Calculated properties

Crystal; Symmetry; Functional; Formation energy [eV per atom]
WCu5; R-3c; GGA-PBE; 0.3